First-principles data

aminated monoclinic HfO2(001), with 3.8 bridging NH2 and 3.8 bridging OH per nm², F atom (in F5Mo; bonded to Mo; F-Mo 1.88 Å; one of 4 alike) of reacted MoF6 (split into F5Mo (on O) and F (on Hf)), coverage 0.95 per nm² by r²SCAN on r²SCAN+rVV10 geometries (remark: the surface is metastable, as it has a lower form; other products may be lower) -> Bader charge of F (ground state) -0.63 e, Bader charge of F (with the core hole, counting its charge) 0.03 e, adsorbate's gain of Bader electrons with the core hole (which overstates the charge transfer) 0.23, range of the initial-state F 1s shifts over the like atoms (highest less lowest) 0.41 eV